DFT results

Cl + Mn system (two neutral atoms in free space), lowest electronic state found, relative to the separate atoms; scalar-relativistic PBE0 (remark: not checked against measurements); interaction energy (0.5 Å apart): 849.5 eV; interaction energy (0.6 Å apart): 496.4 eV; interaction energy (0.7 Å apart): 291.8 eV; interaction energy (0.8 Å apart): 168.2 eV; interaction energy (0.9 Å apart): 101.4 eV; interaction energy (1 Å apart): 65.07 eV
an isolated pair of neutral F and W atoms, lowest electronic state found, relative to the separate atoms; scalar-relativistic ωB97M-V (remark: not checked against measurements); interaction energy (0.2 Å apart): 10381.1 eV; interaction energy (0.25 Å apart): 6369.7 eV; interaction energy (0.3 Å apart): 4114.8 eV; interaction energy (0.35 Å apart): 2731.0 eV; interaction energy (0.4 Å apart): 1878.0 eV; interaction energy (0.45 Å apart): 1333.4 eV
Li + Bi system (two neutral atoms in free space), lowest electronic state found, relative to the separate atoms; scalar-relativistic LDA (remark: not checked against measurements); interaction energy (0.125 Å apart): 10159.7 eV; interaction energy (0.15 Å apart): 7206.5 eV; interaction energy (0.2 Å apart): 4021.4 eV; interaction energy (0.25 Å apart): 2501.9 eV; interaction energy (0.3 Å apart): 1662.7 eV; interaction energy (0.35 Å apart): 1144.9 eV
Y + Ag system (two neutral atoms in free space), lowest electronic state found, relative to the separate atoms; scalar-relativistic CCSD(T) (remark: not checked against measurements; less sure, as one determinant describes the pair poorly); interaction energy (1.4 Å apart): 35.01 eV